Computed values

We ran r2SCAN shifted to the HSE06 gap on LiO3 (space group Imm2) and found that its long-wavelength limit of the optical refractive index n_∞ is 1.83, its optical dielectric constant is 3.33, its RI at 589 nm is 1.94, its birefringence Δn at long wavelengths is 0.544, its birefringence Δn at 589 nm is 0.641 and its Abbe number (ν_d) is 7.2.